{"formula": "cubic ruthenium aluminide", "sg": "Pm-3m", "case": "step edge parallel to [1-10] between (110) terraces, vicinal (5 5 -1), terrace width = 14.9 Å, step height = 1 layer, unreconstructed, minimum-energy edge termination (PBEsol, midpoint μ), CN_min = 7 (Al), Al excess vs bulk + terraces = 0.5 atoms/period", "xc": "RPBE on rescaled PBEsol geometries", "remark": "the same calculation in r2SCAN+rVV10 missed its lab check; not converged with the slab's thickness or the k-mesh", "ledge energy per edge period with μ at the mean of its pure-element bounds [meV]": 175, "E_step per unit length (μ midway between the pure-element limits) [meV/Å]": 41.0, "step formation energy per period in the Ru-rich limit (μ_Ru of pure Ru) [meV]": 490, "step formation energy per period in the Al-rich limit (μ_Al of pure Al) [meV]": -139}